Computed values

DFT (r2SCAN) run on Mg₅Au₃ [I4/mcm] finished: plasma frequency = 4.82 eV, rms Fermi velocity = 9.44 ×10⁵ m/s, resistivity times mean free path = 21.0 ×10⁻¹⁶ Ω m², lowest plasma frequency = 4.70 eV, highest plasma frequency = 4.88 eV, resistivity times mean free path along best axis = 21.0 ×10⁻¹⁶ Ω m²
DFT (r2SCAN) run on AgPd2O4 [C2/m] finished: plasma frequency = 1.63 eV, rms Fermi velocity = 1.80 ×10⁵ m/s, resistivity times mean free path = 38.2 ×10⁻¹⁶ Ω m², lowest plasma frequency = 0.44 eV, highest plasma frequency = 2.07 eV, resistivity times mean free path along best axis = 22.8 ×10⁻¹⁶ Ω m²
DFT (r2SCAN) run on YMgRu [P21/c] finished: plasma frequency = 2.26 eV, rms Fermi velocity = 2.39 ×10⁵ m/s, resistivity times mean free path = 25.7 ×10⁻¹⁶ Ω m², lowest plasma frequency = 2.15 eV, highest plasma frequency = 2.33 eV, resistivity times mean free path along best axis = 24.4 ×10⁻¹⁶ Ω m²
DFT (r2SCAN) run on La₈RhPd₂ [C2/m] finished: plasma frequency = 2.08 eV, rms Fermi velocity = 2.43 ×10⁵ m/s, resistivity times mean free path = 29.7 ×10⁻¹⁶ Ω m², lowest plasma frequency = 1.77 eV, highest plasma frequency = 2.35 eV, resistivity times mean free path along best axis = 24.4 ×10⁻¹⁶ Ω m²